Simulation summary

| Compound | Space group | Case | Functional | Remark | Result |
|---|---|---|---|---|---|
| wurtzite BeO | - | F_O, spin state with total moment 1 μB for defect charge 0 and 0 μB for defect charge -1 | HSE06 | one charge is never the lowest (negative U); such barriers missed their lab check, and real ones can be far lower | classical electron capture barrier at charge 0 from the configuration coordinate diagram 0.00 eV; non-radiative electron-capture barrier by Marcus theory, starting from charge state 0 0.00 eV |
| wurtzite GaN | P63mc | Sn_Ga–H_i center, net magnetization 1 μB (q = +1), 0 μB (q = 0), metastable geometry for q = 0 | HSE06 | one charge is never the lowest (negative U); such barriers missed their lab check, and real ones can be far lower | classical electron capture barrier at charge +1 from the configuration coordinate diagram 0.03 eV; non-radiative electron-capture barrier by Marcus theory, starting from charge state +1 0.03 eV; ΔE_b for hole capture, q = 0 (classical, from potential energy curves along the configuration coordinate) 0.70 eV; E_b (Marcus), hole capture, q = 0 0.51 eV |
| monoclinic HfO2 | P21/c | La_Hf–Cu_i center, net magnetization 0 μB (q = +2), 1 μB (q = +1), metastable geometry for q = +1 | HSE06 | the host also self-traps holes; such barriers missed their lab check, and real ones can be far lower | ΔE_b for hole capture, q = +1 (classical, from potential energy curves along the configuration coordinate) 0.00 eV; E_b (Marcus), hole capture, q = +1 0.00 eV |
| hexagonal La2O3 | P-3m1 | Bi on La's site, net spin 0 μB at charge 0 and 1 μB at charge -1, in a metastable form at charge 0 | r2SCAN | one charge is never the lowest (negative U); the host also self-traps holes; such barriers missed their lab check, and real ones can be far lower | ΔE_b for hole capture, q = -1 (classical, from potential energy curves along the configuration coordinate) 1.21 eV |
| Hf1 O4 Zr1 | Pc | Ga_Hf–V_O center, O site, CN = 2 Hf + 1 Zr, ⟨d⟩ = 2.11 Å, M = 1 μB (q = 0) and 0 μB (q = -1) | HISS | one charge is never the lowest (negative U); one vibration describes it poorly; such barriers missed their lab check, and real ones can be far lower | classical electron capture barrier at charge 0 from the configuration coordinate diagram 0.25 eV; non-radiative electron-capture barrier by Marcus theory, starting from charge state 0 0.07 eV |
| beta-Si3N4 | P63/m | Mg_Si–Ti_Si center, spin state with total moment 0 μB for defect charge -2 and 1 μB for defect charge -3 | DD-r²SCAN | the pair isn't bound at some charges; such barriers missed their lab check, and real ones can be far lower | classical electron capture barrier at charge -2 from the configuration coordinate diagram 0.20 eV; non-radiative electron-capture barrier by Marcus theory, starting from charge state -2 0.18 eV |
| alpha-Al2O3 | - | Ag_i, spin state with total moment 2 μB for defect charge +3 and 1 μB for defect charge +2 | DD-r²SCAN | the same atoms are lower as another defect; such barriers missed their lab check, and real ones can be far lower | ΔE_b for hole capture, q = +2 (classical, from potential energy curves along the configuration coordinate) 0.13 eV; E_b (Marcus), hole capture, q = +2 0.09 eV |
| low quartz (SiO2) | - | V_O–V_O center, net magnetization 1 μB (q = +1), 0 μB (q = 0), metastable geometry for q = +1 | HISS | one charge is never the lowest (negative U); the carrier changes its orbital on the way; from an extrapolated curve; such barriers missed their lab check, and real ones can be far lower | classical electron capture barrier at charge +1 from the configuration coordinate diagram 2.29 eV; ΔE_b for hole capture, q = 0 (classical, from potential energy curves along the configuration coordinate) 0.02 eV |